Calculated properties

## Ni10Al2SeS3 (Amm2)
DFT (LDA) results
remark: doubtful: it includes the strain energy of another functional's geometry
mixing energy relative to Ni5AlSe2 and Ni5AlS2 in the I4/mmm structure: -1.412 meV atom⁻¹